First-principles data

Calculations on ZnCu2Ca2 [C2/c, monoclinic] with DFT (r2SCAN) yield a ρλ figure of merit along the worst transport axis of 22.0 ×10⁻¹⁶ Ω m².
With DFT (r2SCAN), we obtain for SnMg16La2 [R3m, rhombohedral] a ρλ figure of merit along the worst transport axis of 34.3 ×10⁻¹⁶ Ω m².
Calculations on Au5Ba4Ge3 [Cm, monoclinic] with DFT (r2SCAN) yield a ρλ figure of merit along the worst transport axis of 202 ×10⁻¹⁶ Ω m².
Calculations on Ag2Cu7Ca3 [R-3m, rhombohedral] with DFT (r2SCAN) yield a ρλ figure of merit along the worst transport axis of 17.0 ×10⁻¹⁶ Ω m².
With DFT (r2SCAN), we obtain for NiCoYGe2 [I-4m2, tetragonal] a ρλ figure of merit along the worst transport axis of 16.0 ×10⁻¹⁶ Ω m² and a degree of spin polarization of the current of 34 %.
With DFT (r2SCAN), we obtain for PtNi4La2Ge3 [P-4m2, tetragonal] a ρλ figure of merit along the worst transport axis of 39.8 ×10⁻¹⁶ Ω m².
Calculations on Zn4MgLa2Si3 [P-4m2, tetragonal] with DFT (r2SCAN) yield a ρλ figure of merit along the worst transport axis of 46.9 ×10⁻¹⁶ Ω m².
With DFT (r2SCAN), we obtain for Ag2Ca3Ge2 [Pbcm, orthorhombic] a ρλ figure of merit along the worst transport axis of 200 ×10⁻¹⁶ Ω m².
Calculations on AlY4Si4 [C2/m, monoclinic] with DFT (r2SCAN) yield a ρλ figure of merit along the worst transport axis of 32.0 ×10⁻¹⁶ Ω m².
With DFT (r2SCAN), we obtain for GaIn4Mg4 [I4/mmm, tetragonal] a ρλ figure of merit along the worst transport axis of 11.3 ×10⁻¹⁶ Ω m².
With DFT (r2SCAN), we obtain for GaZnPt2Sc4 [R-3m, rhombohedral] a ρλ figure of merit along the worst transport axis of 15.3 ×10⁻¹⁶ Ω m².
Calculations on Yb2OsB6 [Pbam] with DFT (r2SCAN) yield a ρλ figure of merit along the worst transport axis of 163 ×10⁻¹⁶ Ω m².
With DFT (r2SCAN), we obtain for Pt3Ti2Si4 [Cmce, orthorhombic] a ρλ figure of merit along the worst transport axis of 44.7 ×10⁻¹⁶ Ω m².
With DFT (r2SCAN), we obtain for PtAu [R-3m] a ρλ figure of merit along the worst transport axis of 12.1 ×10⁻¹⁶ Ω m².
Calculations on Ir2AgSn4 [R-3m] with DFT (r2SCAN) yield a ρλ figure of merit along the worst transport axis of 40.8 ×10⁻¹⁶ Ω m².
With DFT (r2SCAN), we obtain for PdBaGe3 [I4mm, tetragonal] a ρλ figure of merit along the worst transport axis of 22.3 ×10⁻¹⁶ Ω m².